GGA-PBEsol predicts that hydrogen diffusing along a symmetric Σ3 (111)[1-10] tilt grain boundary in BCC molybdenum (remark: the same calculation in r2SCAN missed its lab check) has an energy difference between substitutional H and the most stable state of H there of 1.04 eV and a relative energy of interstitial H, referenced to the most stable H state there of 0.00 eV.
r2SCAN meta-GGA gives H diffusion along the Σ5 (310)[001] symmetric tilt grain boundary in fcc Rh (remark: this method missed its lab check) an energy difference between substitutional H and the most stable state of H there of 1.18 eV and a relative energy of interstitial H, referenced to the most stable H state there of 0.00 eV.
RPBE predicts that H diffusion in bulk hcp Ru (remark: the same calculation in r2SCAN missed its lab check) has an energy difference between substitutional H and the most stable state of H there of 2.27 eV and a relative energy of interstitial H, referenced to the most stable H state there of 0.00 eV.
r2SCAN meta-GGA gives diffusive transport of hydrogen along the Rh(111)/TiN(111) coincidence interface (TiN terminated by Ti) (matched at 16:13 surface cells, rotated by 13.9°, TiN strained by -0.4% and -0.4%) (remark: this method missed its lab check; an idealized interface) an energy difference between substitutional H and the most stable state of H there of 1.25 eV and a relative energy of interstitial H, referenced to the most stable H state there of 0.00 eV.